Relaxed structures from a DFT study of Ni on Ti's site at the coherent twin boundary through the cations on (111) in TiN (Fm-3m)

They can include metastable forms and reference structures, such as a clean host or a free molecule. Learned potentials proposed many of the starting structures, and made any amorphous part.

A guest at one site (N126NiTi125, net moment 1.9 μB), relaxed in r2SCAN:
252
Lattice="8.9782 0 0 -4.4891 7.7754 0 0 0 34.3876" pbc="T T T"
Ni 1.496 0.864 1.133
Ti 5.985 3.456 1.144
Ti 1.496 6.048 1.139
Ti 4.481 0.864 1.156
Ti 7.49 0.864 1.156
Ti 0.004 3.449 1.156
Ti 2.989 3.449 1.156
Ti -1.5 6.055 1.156
Ti 4.493 6.055 1.156
N -0.005 1.731 2.373
N 2.997 1.731 2.373
N 5.985 1.728 2.366
N -1.496 4.32 2.366
N 1.496 4.32 2.366
N 4.489 4.32 2.366
N -2.993 6.906 2.373
N 0 6.911 2.366
N 2.993 6.911 2.366
Ti 0.011 0.007 3.57
Ti 2.981 0.007 3.57
Ti 1.496 2.579 3.57
Ti 4.523 2.611 3.599
Ti 7.448 2.611 3.599
Ti 5.985 5.145 3.599
Ti 0.007 5.188 3.576
Ti 2.986 5.188 3.576
Ti 1.496 7.767 3.576
N 1.496 0.864 4.818
N 4.486 0.864 4.814
N 7.485 0.864 4.814
N 0.002 3.453 4.814
N 2.991 3.453 4.814
N 5.985 3.456 4.84
N 1.496 6.048 4.821
N -1.498 6.051 4.814
N 4.491 6.051 4.814
Ti 0.006 1.725 6.039
Ti 2.987 1.725 6.039
Ti 5.985 1.735 6.034
Ti -1.503 4.316 6.034
Ti 1.496 4.323 6.04
Ti 4.496 4.316 6.034
Ti -2.993 6.918 6.039
Ti 0.003 6.91 6.04
Ti 2.99 6.91 6.04
N 2.994 0 7.227
N 5.985 0.001 7.228
N 8.977 0 7.227
N -1.495 2.591 7.228
N 1.496 2.593 7.227
N 4.487 2.591 7.228
N -2.993 5.186 7.228
N -0.001 5.183 7.228
N 2.994 5.183 7.228
Ti 1.496 0.864 8.522
Ti 4.489 0.864 8.522
Ti 7.482 0.864 8.522
Ti 0 3.456 8.522
Ti 2.993 3.456 8.522
Ti 5.985 3.456 8.528
Ti -1.496 6.047 8.522
Ti 1.496 6.048 8.525
Ti 4.489 6.047 8.522
N 2.994 -0.001 9.817
N 5.985 0 9.817
N 8.977 -0.001 9.817
N -1.495 2.591 9.817
N 1.496 2.593 9.817
N 4.488 2.591 9.817
N -2.993 5.185 9.817
N 0 5.184 9.817
N 2.992 5.184 9.817
Ti 0 1.728 11.005
Ti 2.993 1.728 11.005
Ti 5.985 1.727 11.004
Ti -1.496 4.32 11.004
Ti 1.496 4.32 11.007
Ti 4.489 4.32 11.004
Ti -2.993 6.911 11.005
Ti 0 6.911 11.007
Ti 2.992 6.911 11.007
N 1.496 0.864 12.225
N 4.489 0.864 12.226
N 7.482 0.864 12.226
N 0 3.456 12.226
N 2.993 3.456 12.226
N 5.985 3.456 12.225
N -1.497 6.047 12.226
N 1.496 6.048 12.226
N 4.489 6.047 12.226
Ti 0.001 0 13.464
Ti 2.992 0 13.464
Ti -1.496 2.592 13.465
Ti 1.496 2.591 13.464
Ti 4.489 2.592 13.465
Ti -2.993 5.183 13.465
Ti 0.001 5.184 13.465
Ti 2.992 5.184 13.465
Ti 1.496 7.774 13.465
N 0 1.728 14.679
N 2.993 1.728 14.679
N 5.985 1.728 14.679
N -1.496 4.32 14.679
N 1.496 4.32 14.679
N 4.489 4.32 14.679
N -2.993 6.912 14.679
N 0 6.911 14.679
N 2.993 6.911 14.679
Ti 1.496 0.864 15.895
Ti 4.49 0.864 15.895
Ti 7.481 0.864 15.895
Ti 0 3.456 15.895
Ti 2.993 3.456 15.895
Ti 5.985 3.456 15.895
Ti -1.496 6.047 15.895
Ti 1.496 6.048 15.896
Ti 4.489 6.047 15.895
N 0 0 17.12
N 2.993 0 17.12
N 5.985 0 17.121
N -1.496 2.592 17.12
N 1.496 2.592 17.12
N 4.489 2.592 17.12
N -2.993 5.184 17.12
N 0 5.184 17.121
N 2.993 5.184 17.121
Ti 0 1.728 18.346
Ti 2.993 1.728 18.346
Ti 5.985 1.728 18.346
Ti -1.496 4.32 18.346
Ti 1.496 4.32 18.345
Ti 4.489 4.32 18.346
Ti -2.993 6.911 18.346
Ti 0 6.912 18.345
Ti 2.993 6.912 18.345
N 1.496 0.864 19.562
N 4.489 0.864 19.562
N 7.482 0.864 19.562
N 0 3.456 19.562
N 2.993 3.456 19.562
N 5.985 3.456 19.562
N -1.496 6.048 19.562
N 1.496 6.048 19.562
N 4.489 6.048 19.562
Ti 0 0 20.777
Ti 2.993 0 20.777
Ti 5.985 0.001 20.777
Ti -1.496 2.592 20.777
Ti 1.496 2.592 20.777
Ti 4.489 2.592 20.777
Ti -2.993 5.184 20.777
Ti 0 5.183 20.777
Ti 2.993 5.183 20.777
N 0 1.728 22.015
N 2.993 1.728 22.015
N 5.985 1.728 22.015
N -1.496 4.32 22.015
N 1.496 4.32 22.015
N 4.489 4.32 22.015
N -2.993 6.911 22.015
N 0 6.911 22.015
N 2.993 6.911 22.015
Ti 1.496 0.864 23.233
Ti 4.489 0.864 23.236
Ti 7.482 0.864 23.236
Ti 0 3.456 23.236
Ti 2.993 3.456 23.236
Ti 5.985 3.456 23.234
Ti -1.496 6.047 23.236
Ti 1.496 6.048 23.233
Ti 4.489 6.047 23.236
N 0 0 24.425
N 2.993 0 24.425
N 5.985 -0.001 24.424
N -1.496 2.592 24.424
N 1.496 2.592 24.425
N 4.489 2.592 24.424
N -2.993 5.184 24.424
N 0 5.184 24.424
N 2.992 5.184 24.424
Ti 0.001 1.728 25.719
Ti 2.992 1.728 25.719
Ti 5.985 1.728 25.721
Ti -1.497 4.319 25.721
Ti 1.496 4.321 25.719
Ti 4.489 4.319 25.721
Ti -2.993 6.912 25.719
Ti 0.001 6.911 25.719
Ti 2.992 6.911 25.719
N 0 0 27.014
N 2.993 0 27.014
N 5.985 0.001 27.013
N -1.497 2.592 27.013
N 1.496 2.592 27.014
N 4.49 2.592 27.013
N -2.993 5.183 27.013
N -0.001 5.183 27.013
N 2.994 5.183 27.013
Ti 1.496 0.864 28.211
Ti 4.487 0.866 28.2
Ti 7.484 0.866 28.2
Ti -0.001 3.453 28.2
Ti 2.994 3.453 28.2
Ti 5.985 3.456 28.208
Ti -1.499 6.048 28.2
Ti 1.496 6.048 28.195
Ti 4.492 6.048 28.2
N -0.001 1.728 29.423
N 2.994 1.728 29.423
N 5.985 1.727 29.421
N -1.495 4.32 29.421
N 1.496 4.319 29.42
N 4.488 4.32 29.421
N -2.993 6.91 29.423
N 0 6.912 29.42
N 2.993 6.912 29.42
Ti 0.003 0.002 30.662
Ti 2.99 0.002 30.662
Ti 5.985 0.005 30.663
Ti -1.493 2.59 30.662
Ti 1.496 2.588 30.662
Ti 4.486 2.59 30.662
Ti -2.993 5.187 30.662
Ti -0.004 5.181 30.663
Ti 2.997 5.181 30.663
N 1.496 0.864 31.877
N 4.487 0.863 31.879
N 7.484 0.863 31.879
N 0.002 3.454 31.879
N 2.991 3.454 31.879
N 5.985 3.456 31.874
N -1.497 6.05 31.879
N 1.496 6.048 31.854
N 4.489 6.05 31.879
Ti 0.002 1.726 33.097
Ti 2.99 1.726 33.097
Ti 5.985 1.727 33.094
Ti -1.495 4.32 33.094
Ti 1.496 4.345 33.068
Ti 4.488 4.32 33.094
Ti -2.993 6.914 33.097
Ti 0.022 6.899 33.068
Ti 2.971 6.899 33.068
N 5.985 0 34.313
N -1.496 2.591 34.316
N 1.496 2.603 34.307
N 4.488 2.591 34.316
N -2.993 5.185 34.316
N 0 5.184 34.313
N 2.992 5.184 34.313
N -1.487 7.77 34.307
N 4.48 7.77 34.307
